a-InGaZnO4 (cooling rate 270 K/ps), In atom (bonded to 4 O; 3.15 Å from the defect) at an O vacancy holding one H (charge -1; as H on metal; the missing O was bonded to 2 In, 1 Ga and 1 Zn; nearest metals In at 1.9 Å, Ga at 1.9 Å, Zn at 2.0 Å, In at 2.7 Å and Ga at 3.6 Å)
functional: HSE06 on r2SCAN geometries
remark: such values missed their lab check, which had only other elements; a learned potential made the glass; it may ionize in a larger cell; metals trap two of the electrons, and in HSE06 such forms are almost never as stable as charge +1
QCC C_Q for In-115: 128 MHz

amorphous multicomponent oxide with In, Ga and Zn cations in a mole ratio of 4:1:1, In atom (bonded to 5 O; 2.56 Å from the defect) at interstitial H (charge -1; as a hydroxyl; nearest metals Ga at 2.3 Å, In at 2.4 Å, In at 2.6 Å, Zn at 2.7 Å and In at 2.7 Å)
functional: r²SCAN
remark: such values missed their lab check, which had only other elements; a learned potential made the glass; metals trap two of the electrons, and in HSE06 such forms are almost never as stable as charge +1
QCC C_Q for In-115: -311 MHz
electric field gradient asymmetry parameter: 0.60

amorphous multicomponent oxide with In, Ga and Zn cations in a mole ratio of 3:1:2, In atom (bonded to 6 O at 2.13 to 2.49 Å), defect-free, melt-quenched sample 3
functional: r²SCAN
remark: such values missed their lab check, which had only other elements; a learned potential made the glass
QCC C_Q for In-115: 203 MHz
electric field gradient asymmetry parameter: 0.87

amorphous In-Zn oxide (In:Zn = 1:1), In atom (bonded to 5 O at 2.08 to 2.27 Å), defect-free, quenched sample 3
functional: HSE06 on r2SCAN geometries
remark: such values missed their lab check, which had only other elements; a learned potential made the glass
QCC C_Q for In-115: -138 MHz

amorphous multicomponent oxide with In, Ga and Zn cations in a mole ratio of 4:2:3, In atom (bonded to 5 O; to 6 O without the defect; 2.54 Å from the defect) at an O vacancy (charge 0; the missing O was bonded to 3 In and 1 Zn; nearest metals In at 1.8 Å, Zn at 1.8 Å, In at 2.5 Å, In at 3.1 Å and Zn at 3.6 Å)
functional: HSE06 on r2SCAN geometries
remark: such values missed their lab check, which had only other elements; a learned potential made the glass
QCC C_Q for In-115: -167 MHz

amorphous In2O3, In atom (neighbours O at 2.04, 2.14, 2.18, 2.19 and 2.20 Å; nearest metal In at 3.23 Å; 2.89 Å from the defect) at interstitial H (charge +1; as a hydroxyl; nearest metals In at 2.5 Å, In at 2.5 Å, In at 2.7 Å, In at 2.8 Å and In at 2.9 Å)
functional: HSE06 on r2SCAN geometries
remark: such values missed their lab check, which had only other elements; a learned potential made the glass
QCC C_Q for In-115: 299 MHz
electric field gradient asymmetry parameter: 0.56

a-In-Ga-O (cation ratio In:Ga = 3:1), In atom (bonded to 5 O and 1 H; to 6 O without the defect; 2.02 Å from the defect) at an O vacancy holding one H (charge +1; as H on metal; the missing O was bonded to 3 In and 1 Ga; nearest metals In at 2.1 Å, In at 2.4 Å, In at 2.5 Å, Ga at 3.2 Å and Ga at 3.4 Å)
functional: r²SCAN
remark: such values missed their lab check, which had only other elements; a learned potential made the glass; includes a lasting rearrangement of the glass; the sign means little, as η is near 1
QCC C_Q for In-115: -125 MHz
electric field gradient asymmetry parameter: 0.93

amorphous multicomponent oxide with In, Ga and Zn cations in a mole ratio of 10:1:1, In atom (bonded to 6 O at 2.06 to 2.38 Å), defect-free, melt-quenched sample 1
functional: HSE06 on r2SCAN geometries
remark: such values missed their lab check, which had only other elements; a learned potential made the glass
QCC C_Q for In-115: 242 MHz

amorphous In-Ga-Zn oxide (In:Ga:Zn = 1:3:2), In atom (bonded to 6 O at 2.08 to 2.28 Å), defect-free, quenched sample 3
functional: r²SCAN
remark: such values missed their lab check, which had only other elements; a learned potential made the glass; the sign means little, as η is near 1
QCC C_Q for In-115: -171 MHz
electric field gradient asymmetry parameter: 0.90

amorphous multicomponent oxide with In, Ga and Zn cations in a mole ratio of 1:1:2, In atom (bonded to 5 O; 2.65 Å from the defect) at interstitial H (charge +1; as a hydroxyl; nearest metals Zn at 2.3 Å, In at 2.6 Å, In at 2.8 Å, Ga at 2.8 Å and Zn at 3.3 Å)
functional: r²SCAN
remark: such values missed their lab check, which had only other elements; a learned potential made the glass
QCC C_Q for In-115: 229 MHz
electric field gradient asymmetry parameter: 0.78

amorphous multicomponent oxide with In, Ga and Zn cations in a mole ratio of 5:1:3, In atom (bonded to 4 O; to 5 O without the defect; 2.19 Å from the defect) at an O vacancy (charge 0; the missing O was bonded to 4 In; nearest metals In at 1.8 Å, In at 2.2 Å, In at 2.3 Å, In at 2.5 Å and In at 3.7 Å)
functional: LAK on r2SCAN geometries
remark: such values missed their lab check, which had only other elements; a learned potential made the glass
QCC C_Q for In-115: 261 MHz

amorphous multicomponent oxide with In, Ga and Zn cations in a mole ratio of 5:1:6, In atom (bonded to 4 O and 1 H; to 4 O without the defect; 1.98 Å from the defect) at interstitial H (charge -1; as H on metal; nearest metals Zn at 1.9 Å, In at 2.0 Å, In at 2.2 Å, Zn at 3.2 Å and Ga at 3.3 Å)
functional: r²SCAN
remark: such values missed their lab check, which had only other elements; a learned potential made the glass; usually not the lowest form at this charge
QCC C_Q for In-115: 149 MHz
electric field gradient asymmetry parameter: 0.45

amorphous multicomponent oxide with In, Ga and Zn cations in a mole ratio of 2:1:1, In atom (bonded to 6 O at 2.09 to 2.45 Å), defect-free, melt-quenched sample 5
functional: HSE06 on r2SCAN geometries
remark: such values missed their lab check, which had only other elements; a learned potential made the glass
QCC C_Q for In-115: -196 MHz

amorphous In-Ga-Zn oxide (In:Ga:Zn = 3:1:1), In atom (bonded to 5 O; to 6 O without the defect; 2.63 Å from the defect) at an O vacancy (charge 0; the missing O was bonded to 3 In and 1 Ga; nearest metals In at 1.7 Å, Ga at 1.7 Å, In at 2.6 Å, In at 2.8 Å and In at 3.5 Å)
functional: r²SCAN
remark: such values missed their lab check, which had only other elements; a learned potential made the glass
QCC C_Q for In-115: -278 MHz
electric field gradient asymmetry parameter: 0.31

amorphous In-Zn oxide (In:Zn = 1:3), In atom (bonded to 6 O; 3.86 Å from the defect) at interstitial H (charge -1; as H on metal; nearest metals Zn at 1.7 Å, Zn at 1.7 Å, Zn at 2.6 Å, In at 3.0 Å and Zn at 3.1 Å)
functional: LAK on r2SCAN geometries
remark: such values missed their lab check, which had only other elements; a learned potential made the glass; usually not the lowest form at this charge; includes a lasting rearrangement of the glass
QCC C_Q for In-115: 250 MHz